First-principles data

Crystal, Space group, Case, Theory, Remark, Result
KRbH₂F₄, I422, -, PET-MAD-S 1.6 (machine-learned potential), -, elastic constant C44 10.22 GPa; Poisson's ratio (Hill average) 0.323; longitudinal speed of sound in a polycrystal 4.026 km/s; transverse speed of sound in a polycrystal 2.058 km/s; elastic Debye temperature 282.1 K
Rb₂TiCl₄Br₂, I4/mmm, ε_biax = +0.8% in the (001) plane, PBEsol, -, volume 29 Å³/atom
Zr3Ti, Pm-3m, -, PET-OMAD-S (machine-learned potential), -, volume 21 Å³/atom
Na₂MgSnSe₄, I4̄, P = 1 GPa, PBEsol, doubtful: it relaxed to a cell whose proportions differ from the given one's by over 8%; without LO-TO splitting, highest zone-center phonon frequency 317 cm-1
Hf2TaMoC4, I4/mmm, -, r2SCAN, -, formation energy -0.7 eV/atom
ordered Mg₀.₇₅Hg₀.₂₅S, P4̄3m, -, rSCAN, doubtful: it includes the strain energy of another functional's geometry, formation energy -1.3 eV/atom
A15 V₃Au, -, ε_biax = -1.6% in the (110) plane, r2SCAN, without LO-TO splitting, highest zone-center phonon frequency 259 cm-1
LaPtSi2, R-3m, -, HSE06, -, computed band gap 0.0 eV